conversion of adsorbed Ru(acac)2(CO)₂ into adsorbed Ru(acac)2(CO) plus adsorbed CO on Ru(0001) covered beforehand with 23.9 B per nm², 1.59 nm² cell, acac: acetylacetonate by harmonic transition-state theory on rev-vdW-DF2 (remark: this method missed its lab check on clean surfaces' barriers; the barrier may be too high, as the path starts above the reactants' lowest state; the saddle has no imaginary mode on a rigid slab; the surface itself rearranges; the search may have missed a lower arrangement of the layer; may be too fast, as any rise to the separated fragments isn't counted) -> log10 of the reaction probability per collision from the gas (300 °C) -1.1
reaction Mo(PhEt)2* → Mo(PhEt)* + PhEt* on Mo(110) precovered with 9.1 NH per nm², 1.75 nm² cell, PhEt: ethylbenzene by harmonic transition-state theory on RPBE//rev-vdW-DF2 (remark: the layer has a lower arrangement that the search missed; the path may rise further; only an estimate, as no saddle converged; may be too fast, as any rise to the separated fragments isn't counted) -> log10 of the reaction probability per collision from the gas (300 °C, if the layer doesn't block it) -35.5
the reaction Ir(hfac)(CO)2* → Ir(CF3C(O)CC(CF3)O)(CO)2* + H* on Ir(211) precovered with 7.7 CO per nm², 1.82 nm² cell, hfac: hexafluoroacetylacetonate by harmonic transition-state theory on RPBE//rev-vdW-DF2 (remark: may be too fast, as any rise to the separated fragments isn't counted) -> log10 of the reaction probability per collision from the gas (300 °C, if the layer doesn't block it) -47.5
reaction Rh(EtCp)(chd)* → Rh(cyclo[CH2CHCHCHCHCH])(EtCp)* + H* on Rh(111) precovered with 1.3 (EtCp) per nm², 1.57 nm² cell, chd: 1,3-cyclohexadiene by harmonic transition-state theory on optB88-vdW//rev-vdW-DF2 (remark: the same calculation in rev-vdW-DF2 missed its lab check on clean surfaces' barriers; any barrier to entering the layer is left out; may be too fast, as any rise to the separated fragments isn't counted) -> log10 of the reaction probability per collision from the gas (300 °C, if the layer doesn't block it) 0.0